Simulation summary

(101) surface of α-cristobalite SiO2 with 4.9 Q³ silanols/nm², band of the symmetric La-O stretch of OH bonded to La (one mode per cell) at the reacting site before the step La-O-H* + Hf(NMe2)4 → La-O-Hf(NMe2)3* + HNMe2 (earlier: LaCp3 binds at O-H and loses Cp as CpH, then H2O replaces the grafted group's Cp with OH, releasing CpH (twice)), 1.6 nm² cell by r2SCAN+rVV10 (remark: not checked against measurements; other bonds also changed, which the equation doesn't show; less sure, as it couples to atoms that were held) → infrared intensity (per cell, field normal to the surface) 96 km/mol
gaseous Se(NH2)(NEt2), name: amido(diethylamido)selenium by G0W0@ωB97X-D3(BJ)//ωB97X-D3(BJ) (remark: not checked against measurements) → binding energy of occupied level 16 (counted from the highest, with levels of like energy grouped) 20.3 eV, binding energy of occupied level 17 (counted from the highest, with levels of like energy grouped) 21.6 eV, binding energy of occupied level 18 (counted from the highest, with levels of like energy grouped) 23.2 eV, binding energy of occupied level 19 (counted from the highest, with levels of like energy grouped) 24.5 eV, binding energy of occupied level 20 (counted from the highest, with levels of like energy grouped) 27.0 eV, binding energy of occupied level 21 (counted from the highest, with levels of like energy grouped) 28.2 eV
amorphous Si:H at 10 at.% H concentration (cell composition H12Si108), reaction Si-H + H2S → Si-SH + H2 of one molecule with one Si-H bond, mean over 3 typical bonds by rev-vdW-DF2 on r2SCAN+rVV10 geometries (remark: barely checked against measurements; a learned potential made the glass; probably about 0.2 eV too low, to judge by coupled cluster on molecules; at some sites it includes the molecule's move from another atom, where it may react more easily) → activation barrier (from the molecule's lowest state beside the bond) 1.31 eV
surface-hydroxylated m-HfO2(-111) (2.3 OH_t and 2.3 OH_br per nm²), O atom (in C4H11O3Si; bonded to H and Si) of the adsorbed product of the step O-Si(OEt)3* + H2O → O-Si(OH)(OEt)2* + EtOH (earlier: Si(OEt)4 binds at O-H and loses OEt as EtOH), coverage 0.76 per nm² by r2SCAN+rVV10 (remark: the product may have lower forms) → bond length O-H 0.96 Å, bond length O-Si 1.68 Å, height above the adsorbate-free surface's top heavy atom 2.1 Å